With PET-OMat-S (machine-learned potential), we obtain for orthorhombic Ga4PAsSb2 (Pmm2) a heat of formation of -0.21 eV atom⁻¹.
With PET-OMAD-S (machine-learned potential), we obtain for orthorhombic Mg5Y (Cmmm) (under +3.6% shear between [001] and [100]) (remark: without LO-TO splitting) an ω_max(Γ) of 235 cm^-1.
Calculations on tetragonal Ru3Zn (P4/mmm) (lattice parameters set to Co3Zn values) with MACE-MPA-0 (machine-learned potential) yield a lowest q = 0 optical phonon frequency ν_opt (minus sign if imaginary) of 195.6 cm^-1.
Calculations on monoclinic TiNbTa4C6 (C2/m) with PET-OMAD-S (machine-learned potential) yield a heat of formation of -0.76 eV atom⁻¹.
With DD-r2SCANH, we obtain for cinnabar (mercury(II) sulfide) (P3221) (+3% (0001) biaxial strain) a calculated band-gap energy of 2.63 eV. In experiments on unstrained HgS (α (cinnabar, hexagonal), P3121), the band gap is 2.0 eV.
Calculations on trigonal Mo4W5 (P-3m1) (under +4.5% shear between [1-100] and [0001]) with r2SCAN+rVV10+SOC (remark: doubtful) yield an E(ε) − E(0) of 15.38 meV atom⁻¹.
Calculations on tetragonal AlY2Sc (P4/mmm) with HSE06 yield a B0 of 53 GPa.
With vdW-DF2, we obtain for orthorhombic Sc3VO4Br4 (Fmm2) (at 6 GPa) a magnetization M of 0.17 μB per atom.
With BLYP, we obtain for tetragonal LaAgO (P4/nmm) a heat of formation of -2.19 eV atom⁻¹.
With PBEsol, we obtain for hexagonal dirubidium oxide (P63/mmc) a ρ of 2.876 g cm⁻³, an average nearest-neighbor distance of 2.728 angstrom, a unit-cell parameter a of 4.148 angstrom and a shortest Rb–X distance (X any atom) of 2.728 angstrom. Measurements on Rb2O (cubic, Fm-3m) find a density of 4 g/cm³ (298 K).
Calculations on tetragonal Pd5GaSe (P4/mmm) with LDA (remark: doubtful: it includes the strain energy of another functional's geometry) yield a heat of formation of -0.36 eV atom⁻¹.
With SevenNet-l3i5 (machine-learned potential), we obtain for hexagonal Mg2ScZn6 (P6/mmm) a B0 of 62 GPa.